First-principles data

With DFT (PBEsol), we obtain for KNaGa2Te4 [I422] (-1% uniaxial strain along [110]) a mean atomic volume of 29 Å3/atom.